{"formula": "C4Nb2WZr", "sg": "C2/m, no. 12", "xc": "SevenNet-l3i5 (machine-learned potential)", "volume [Å³ per atom]": 12}
{"formula": "CdHg2MgSe4", "sg": "I-42m, no. 121", "case": "+2% biaxial strain in the (110) plane", "xc": "r2SCAN meta-GGA", "volume [Å³ per atom]": 29}